First-principles data

LiBaMg (space group Cmcm); r2SCAN; net magnetic moment μ: 0.00 μB/atom
TlTe (thallium monotelluride) (space group I4/mcm); PBE; net magnetic moment μ: 0.00 μB/atom
ordered Na$_{0.5}$Li$_{0.5}$BaH$_3$ (space group Pmmn); r2SCAN; net magnetic moment μ: 0.00 μB/atom
Zr3Pb (space group Pm-3n); PBE; net magnetic moment μ: 0.00 μB/atom
NaCo2CrS4 (space group P3m1); r2SCAN; net magnetic moment μ: 0.00 μB/atom
Li$_3$OsAl$_2$ (space group P4/nmm); r2SCAN; net magnetic moment μ: 0.00 μB/atom
ZnGa2SiN4 (space group I-4); HSEsol; net magnetic moment μ: 0.00 μB/atom
Cs$_2$RbScBr$_6$ (space group Fm$\bar{3}$m); r2SCAN; net magnetic moment μ: 0.00 μB/atom
MgFeF$_4$ (space group Cmmm); r2SCAN+U (remark: the magnetic order is undecided); net magnetic moment μ: 0.00 μB/atom
rhombohedral KZn4Sb3O12 (space group No. 146); r2SCAN; net magnetic moment μ: 0.00 μB/atom
K$_2$NaSbS$_3$ (space group Cc); PBE; net magnetic moment μ: 0.00 μB/atom
Rb$_2$PtI$_4$Cl$_2$ (space group I4/mmm); r2SCAN+rVV10; net magnetic moment μ: 0.00 μB/atom
Tl2SiCl6 (space group Fm-3m); r2SCAN; net magnetic moment μ: 0.00 μB/atom
BaInO2Cl (space group P-6m2); r2SCANh; net magnetic moment μ: 0.00 μB/atom
Sr$_2$CrO$_3$ (space group Imm2); r2SCAN+U; net magnetic moment μ: 0.00 μB/atom
K$_4$ThO$_4$ (space group C2/m); r2SCAN; net magnetic moment μ: 0.00 μB/atom
TlBa$_4$Cu$_3$O$_8$ (space group P4/mnc); r2SCAN; net magnetic moment μ: 0.00 μB/atom
BaCuH$_3$ (space group P6$_3$mc); r2SCAN; net magnetic moment μ: 0.00 μB/atom
LiBaNbO$_4$ (space group Cc); PBE; net magnetic moment μ: 0.00 μB/atom
K$_2$CrS$_2$ (space group Cmc2$_1$); PBE; net magnetic moment μ: 0.00 μB/atom
Y2ReOs3 (space group P63/mmc); PBE; net magnetic moment μ: 0.00 μB/atom
Fe$_2$Sc$_2$Mo$_2$O$_{13}$ (space group P312); r2SCAN (remark: the magnetic order is undecided); net magnetic moment μ: 0.11 μB/atom
ordered AgI$_{0.5}$Br$_{0.5}$ (space group Pmmm); r2SCAN+rVV10; net magnetic moment μ: 0.00 μB/atom
Fe2NiIrPt (space group Cm); r2SCAN; net magnetic moment μ: 1.57 μB/atom
CsNiCl3-type cesium cadmium bromide; r2SCAN; net magnetic moment μ: 0.00 μB/atom
Hf$_2$As$_4$O$_{13}$F$_2$ (space group C2); r2SCAN+rVV10; net magnetic moment μ: 0.00 μB/atom
ZnInPS (space group I2$_1$2$_1$2$_1$); r2SCAN; net magnetic moment μ: 0.00 μB/atom
Li2CaGe (space group Pnma); HSE06; net magnetic moment μ: 0.00 μB/atom
LiBO$_2$ (lithium metaborate) (space group P$\bar{4}$m2); r2SCAN; net magnetic moment μ: 0.00 μB/atom
LiVBr4 (space group P21/c); r2SCAN+U+rVV10; net magnetic moment μ: 0.33 μB/atom
Y12Ni2Cu2Zn3 (space group Immm); r2SCAN+rVV10; net magnetic moment μ: 0.00 μB/atom
P$_4$O$_7$ (tetraphosphorus heptoxide) (space group P$\bar{1}$); r2SCAN+D4; net magnetic moment μ: 0.00 μB/atom